Computed values

CrRu5Si4 [P4/mmm] by DFT-PBEsol (remark: not the ground state) → C33 438.6 GPa, C44 107.2 GPa, largest local spin magnetic moment μ_spin 1.796 μ_B, VRH Poisson's ratio 0.282, longitudinal wave velocity of the polycrystalline aggregate 6.757 km s⁻¹, polycrystalline transverse sound velocity 3.724 km s⁻¹
Zr3Ti3GaSb2 [P-62m] by DFT-HSE06 → C33 200.3 GPa, C44 90.35 GPa, VRH Poisson's ratio 0.244
Ti4AuC2As [P-6m2] by DFT-PBEsol → C33 297.2 GPa, C44 75.15 GPa, VRH Poisson's ratio 0.372, longitudinal wave velocity of the polycrystalline aggregate 5.629 km s⁻¹, polycrystalline transverse sound velocity 2.539 km s⁻¹, Debye characteristic temperature from elastic data 360.5 K
Ca3Mg4Y2 [P-3m1] by DFT-PBEsol → C33 65.21 GPa, C44 15.59 GPa, VRH Poisson's ratio 0.279, longitudinal wave velocity of the polycrystalline aggregate 4.666 km s⁻¹, polycrystalline transverse sound velocity 2.585 km s⁻¹, Debye characteristic temperature from elastic data 277.3 K